First-principles data

compound  space group  system  theory  closest S-Si contact [angstrom]  closest S-Mo contact [angstrom]  S–vacancy distance (vacancy on the nearest ideal Si site) [angstrom]
MoSi2  I4/mmm  S_i, most stable site, S next to 3 Si and 3 Mo, host Si displaced off the lattice sites  r2SCAN  2.06  2.34  0.70